First-principles data

Within HSE06-D3//r2SCAN+rVV10, Ta(OMe)5 adsorbed on α-cristobalite SiO2(101) with 4.9 single silanols per nm² (coverage 0.61 per nm², intact) (remark: the same calculation in r2SCAN+rVV10 missed its lab check; counts from the monomer, though the vapour can be largely dimers) is found to have an adsorption energy (negative if bound) of -1.38 eV.
Within DFT-LDA, Mg/Nb co-doped rocksalt GaN with 16.7% Mg and 8.33% Nb on the cation sites (fully relaxed, single Ga36Mg8Nb4N48 SQS) (remark: the same calculation in HSE06 missed its lab check) is found to have a calculated energy gap (counting any defect levels) of 1.5 eV.
Within DFT (PBEsol), B-doped wurtzite AlN with B on 2.08% of cation sites (zero pressure, single Al47BN48 SQS realization, lowest switching path found with all atoms free to move independently, 48 f.u.) (remark: not checked against measurements) is found to have a switching barrier E_b of 87.4 meV per formula unit.
Within DFT (PBEsol), the A-type step on the (111) surface of Pb [Fm-3m] (obtained from the unreconstructed stepped (223) surface with single-layer steps and 14.1 Å terraces) (remark: the same calculation in r2SCAN+rVV10 missed its lab check; not converged with the slab's thickness or the k-mesh) is found to have a ledge formation energy per edge repeat unit of 136 meV and a step formation energy β per unit length of 38.9 meV/Å.